DFT results

When WMo2S2Se2Te2 (P3m1) ((0001) plane strained biaxially by -3%, remaining dimensions unchanged) is calculated with TASK (remark: doubtful: the gap is so narrow that the bands may be crossed or inverted), the calculated band gap E_g is 0.02 eV. We ran OFR2 on Ru13Sn3 (Pm-3m) and found that its calculated band gap E_g is 0.00 eV.